| Compound | Space group | Case | Theory | Remark | Highest phonon wavenumber at q = 0 (without LO–TO splitting) [1/cm] |
|---|---|---|---|---|---|
| Al₅P₂As₂Bi | R3m, #160 | -0.5% equibiaxial strain in (0001) | DFT (PBEsol) | without LO-TO splitting | 429 |
| MgCu₂SiSeTe₃ | Cm, #8 | +2.25% (001) biaxial strain, out-of-plane dimension fixed | HISS | without LO-TO splitting | 386 |
| Ga5P2As3 | Imm2 | - | GFN1-xTB (tight binding) | without LO-TO splitting | 325 |
| Mg₂In | Immm, #71 | - | hybrid DFT (HSE06) | without LO-TO splitting | 230 |
| TaAlRu₄ | F-43m, #216 | - | hybrid DFT (HSE06) | without LO-TO splitting | 354 |
| HfV4W | F-43m | on the lattice of TiV4W | DFT (PBEsol) | without LO-TO splitting | 397 |
| molybdenum diboride | P6₃/mmc, #194 | keeping the CrB₂ lattice | hybrid DFT (HSE06) | without LO-TO splitting | 1114 |
| A15 Mo₃Ir | - | pressure: 7.5 GPa | DFT (r2SCAN) | without LO-TO splitting | 289 |
| Rh₂CuAl | P4mm, #99 | - | hybrid DFT (HSE06) | without LO-TO splitting | 319 |
| Na₅Ga₂ | R-3m, #166 | - | hybrid DFT (HSE06) | without LO-TO splitting | 174 |
| silicon monosulfide | Cmc2₁, #36 | +3% (010) biaxial strain, out-of-plane dimension fixed | rVV10 | without LO-TO splitting | 542 |
| L12 CrPt3 | Pm-3m | +1.5% biaxial strain in the (001) plane | DFT (r2SCAN) | without LO-TO splitting | 208 |
| CuSiP₂ | P-4m2, #115 | - | DFT (LDA) | without LO-TO splitting | 526 |
| SrLi₂SiTe₄ | I-42m, #121 | - | MACE-MPA-0 (machine-learned potential) | without LO-TO splitting | 320 |
| sodium cyanide | Pnma, #62 | - | DFT (r2SCAN) | without LO-TO splitting | 2160 |
| La₃CuGe₃ | Imm2, #44 | -1% equibiaxial strain in (001) | MACE-MPA-0 (machine-learned potential) | without LO-TO splitting | 212 |
| Rb₂Ag₂SeTe | P-6m2, #187 | -3% equibiaxial strain in (10-10) | DFT (PBEsol) | without LO-TO splitting | 177 |
| TaW3N4 | Amm2 | - | PET-OMAD-S (machine-learned potential) | without LO-TO splitting | 553 |
| BaNbP2O8 | C2/m | +1.5% uniaxial strain along [100] | DFT (r2SCAN) | without LO-TO splitting | 1183 |
| LiNbIrGa | F-43m, #216 | - | BEEF-vdW | without LO-TO splitting | 458 |
| MgIn₂SiO₆ | R-3, #148 | - | DFT (PBEsol) | without LO-TO splitting | 718 |
| Ge5SSeTe3 | Cm | -1% biaxial strain in the (001) plane | PET-OMAD-S (machine-learned potential) | without LO-TO splitting | 231 |
| Cd₄Zn₃S₆Se | R3m, #160 | -0.5% equibiaxial strain in (0001) | hybrid DFT (HSE06) | without LO-TO splitting | 333 |
| Au₄PdSn₃ | Pmm2, #25 | - | DFT (PBEsol) | without LO-TO splitting | 177 |